## hydroxylated bixbyite In2O3(111), with 3.4 bridging OH per nm², surface In atom (bonded to 5 O, and to O of the adsorbate; 1.4 Å below the adsorbate-free surface's top heavy atom; one of 2 alike) beside the adsorbed product of the step OH* + EtOH → OEt* + H2O, coverage 0.56 per nm²
HSE06 ΔSCF on r²SCAN+rVV10 geometries results
remark: the product may have lower forms
core-level In 3d5/2 binding-energy shift (relative to the substrate's own line): 0.19 eV